Calculated properties

Calculations on a Br atom occupying a Se lattice site (Br_Se) (next to 1 Hf and 2 Nb) in a sheet of HfNbSe₄ (4.17% Br substitution) with DFT (PBE) (remark: doubtful: the cells may differ in a second way, such as a distortion that only some of them made, so their differences needn't come from the stated change) yield a height between the outermost atoms of 3.446 Å, a mean distance from the doped site to its 3 nearest neighbours of 2.879 Å and a change in area per atom of 0.762 %. With PET-OMAD-S (machine-learned potential), we obtain for HfZr₂N₃ (101̄0) in P3̄m1 (11.2 Å thin film) a surface energy of 2.79 J/m². With DFT (PBE), we obtain for a neutral missing O atom (v_O) (site 3 of 3) in Li₂AgAl₃O₆ in C2/m (36-site supercell, all Δμ = 0 relative to the elemental phases) a defect formation energy of 6.54 eV. Calculations on the (001) surface of rutile MgF2 in P42/mnm (13.7 Å film) with DFT (PBEsol) yield an ionization potential of 7.82 eV. With PBE+D3(BJ), we obtain for I substituting for Te in Ga2TeSe in R3m (under -1% of biaxial strain in the (0001) plane (on the ordered crystal's own axes), 1 in 7) a lattice constant a of 3.899 Å, a lattice constant c of 24.53 Å, a mean distance from the doped site to its 3 nearest neighbours of 2.791 Å and a change in volume per atom of 0.147 %. With DFT (LDA), we obtain for L12 AlCu₃ in Pm3̄m a density of states within about 0.2 eV of the Fermi level of 0.303 states/eV per atom and a mean Fermi velocity of 10.53 10⁵ m/s. With SevenNet-0 (machine-learned potential), we obtain for WSiC₂ in P3m1 an energy of formation of 0.18 eV per atom. With DFT (r2SCAN), we obtain for zinc blende ZnS (110) in F4̄3m (11.6 Å thin film) a surface energy of 0.55 J/m². Calculations on InAl₃AsPSb₂ in Cm with DFT (PBEsol) yield a bulk modulus of 61 GPa. Calculations on PdNi₅ in C2/m with MACE-MPA-0 (machine-learned potential) yield a volume of 11.8 Å³ per atom. With DFT (r2SCAN), we obtain for CaC2-type lanthanum dicarbide a density of states within about 0.2 eV of the Fermi level of 0.327 states/eV per atom and a mean Fermi velocity of 7.545 10⁵ m/s. With DFT (PBEsol), we obtain for CePd₂Ga₂ in P4/nmm a volume of 18.4 Å³ per atom. With DFT (PBE), we obtain for CaGa (100) in Cmcm (7.9 Å thin film) (remark: doubtful: it includes the strain energy of another functional's geometry) a surface energy of 0.72 J/m². With RPBE, we obtain for In substituting for Cd in ZnCdGe2P4 in I-4 (1 in 4) (remark: doubtful: it includes the strain energy of another functional's geometry) a substitution energy of 0.66 eV. Calculations on the (110) face of NbN (niobium nitride) in I4₁md (6.2 Å thin film) with DFT (PBEsol) (remark: doubtful: it includes the strain energy of another functional's geometry) yield a surface energy of 3.08 J/m². With MACE-MPA-0 (machine-learned potential), we obtain for a neutral missing N atom (v_N) (next to 4 Hf and 2 Ti) in TiHfCN in I4̄m2 (32-site supercell, all Δμ = 0 relative to the elemental phases) a defect formation energy of 3.95 eV. With DFT (PBE), we obtain for Sr₃CrN₃ (0001) in P6₃/m (13.1 Å thin film) (remark: doubtful) a work function of 2.51 eV. With DFT (PBE), we obtain for a (110) film of RuNiSi2 (about 8 Å thick, with Co for the outermost Ru) a density of states within about 0.2 eV of the Fermi level of 0.508 states/eV per atom. With DFT (PBE), we obtain for a neutral O vacancy in Zr3O in P6322 (24-atom cell) a mean outward shift of the defect site's first shell of neighbours of 0.014 Å and a largest shift of a host atom of 0.038 Å. With DFT (LDA), we obtain for the (111) surface of antifluorite Li2Se in Fm-3m (6.9 Å film) an electron affinity of 1.63 eV. With DFT (PBEsol), we obtain for the (110) surface of B2 IrAl in Pm-3m (4.2 Å film) a surface energy of 2.43 J/m². With DFT (LDA), we obtain for ordered AgBr₀.₅Cl₀.₅ in P4/mmm a volume of 21.0 Å³ per atom. Calculations on 4H-tin disulfide in P6₃mc with PBE+D3(BJ) yield a lattice constant a of 3.666 Å, a lattice constant c of 11.64 Å, a density of 4.481 g/cm³, a mean distance to the nearest neighbour of 2.582 Å and a mean spacing of the layers of 5.821 Å. Experimentally, it has a = 3.65, c = 11.8 Å (berndtite-4H). Experimentally, SnS2 (α) has a density of 4.5 g/cm³. With DFT (PBE), we obtain for hcp platinum (112̄0) in P6₃/mmc (9.7 Å thin film) a mean distance to the nearest neighbour of 2.637 Å, a distance between the film's outermost nuclei of 7.940 Å and a shortest distance between two atoms of 2.609 Å.